HSE06 hybrid DFT predicts that Fe2PtAu (space group P4/mmm) has a D(E) averaged from about 0.2 eV below to about 0.2 eV above EF of 0.381 states/eV per atom, a spin polarization ratio near the Fermi energy of -49.59 % and a largest local spin magnetic moment μ_spin of 3.318 Bohr magnetons.
HISS predicts that the (110) facet of ordered PdIn0.5Al0.5 (space group P4/mmm) (film thickness 4.3 Å) (remark: doubtful) has a D(E) averaged from about 0.2 eV below to about 0.2 eV above EF of 0.434 states/eV per atom.